crystal; symmetry; system; theory; density of states N(E) averaged over approximately E_F ± 0.2 eV [states/eV per atom]
trinickel aluminide (Ni₃Al); Pmmn, no. 59; (100) surface, thickness t = 8.1 Å; HSE06; 0.587